Formula & Symmetry & System & Method & Result \\
\hline
orthorhombic Ni3PtCo2Fe4 & Amm2 & at p = 12 GPa & r²SCAN & mean atomic volume 11.1 A^3/atom \\
rhombohedral MgZn2La4 & R-3m & - & r²SCAN & mean atomic volume 29.6 A^3/atom \\
hexagonal Co6TiGe6 & P6/mmm & uniaxially strained by -0.75% along [0001] & GGA-PBEsol & mean atomic volume 12.4 A^3/atom \\
tetragonal Zn2Au5Cd & I4/mmm & - & GGA-PBEsol & theoretical band-gap energy 0.00 eV \\
C6H4ClNO & P21 & at 0.5 GPa & LDA & CBM effective mass 5.35 m₀ \\
monoclinic Nb2Mg3O8 & C2/m & - & r²SCAN & cell parameter a 10.47 Å; b 6.064 Å; c lattice constant 5.161 Å; theoretical density 4.215 g cm⁻³; mean distance to the closest neighbouring atom 1.908 Å; β angle of the conventional unit cell 111.6 ° \\
tetragonal ZnPb2F6 & I4/mmm & in the Ba2ZnF6 lattice & HSE06+BSE & optical transition energy (median) 7.719 eV \\
cubic dinickel orthosilicate & Fd-3m & (001) plane strained biaxially by +3%, remaining dimensions unchanged & GGA-PBEsol & magnetization M 0.57 Bohr magnetons per atom \\